Task: estimate the DD-r2SCAN result for chlorine replacing oxygen in baddeleyite (zirconium dioxide) (in its lowest form at each charge) (remark: the supercell may bias an open shell's anisotropy; not checked against measurements).
Answer: lowest eigenvalue of the elastic dipole tensor in charge state 0 (positive for lattice expansion) 1.4 eV, intermediate eigenvalue of the elastic dipole tensor in charge state 0 (positive for lattice expansion) 6.6 eV and elastic dipole tensor, max. principal value (q = 0, > 0 for expansion) 20.0 eV

Task: estimate the HSE result for B on Ga's site in wurtzite GaN in P63mc (in its lowest form at each charge) (remark: not checked against measurements).
Answer: lowest principal elastic dipole moment at charge +1 and E_F = E_v (positive sign: defect expands the lattice) -11.2 eV, middle principal elastic dipole moment at charge +1, Fermi level at VBM (sign convention: positive expands the crystal) -11.2 eV and largest principal value of the elastic dipole tensor in charge state +1 with the Fermi level at the VBM (positive for lattice expansion) -1.5 eV

Task: estimate the DD-r2SCAN result for Mg on Si's site next to a vacancy of N in β-Si3N4 in P63/m (in its lowest form at each charge) (remark: not checked against measurements).
Answer: lowest principal elastic dipole moment at charge +1 and E_F = E_v (positive sign: defect expands the lattice) 13.5 eV, middle principal elastic dipole moment at charge +1, Fermi level at VBM (sign convention: positive expands the crystal) 15.0 eV and largest principal value of the elastic dipole tensor in charge state +1 with the Fermi level at the VBM (positive for lattice expansion) 24.3 eV

Task: estimate the DD-r2SCAN result for Cu on Si's site in 4H-SiC in P63mc (in its lowest form at each charge) (remark: not checked against measurements).
Answer: lowest principal elastic dipole moment at charge -1 and E_F = E_v (positive sign: defect expands the lattice) 1.3 eV, middle principal elastic dipole moment at charge -1, Fermi level at VBM (sign convention: positive expands the crystal) 1.3 eV and largest principal value of the elastic dipole tensor in charge state -1 with the Fermi level at the VBM (positive for lattice expansion) 13.9 eV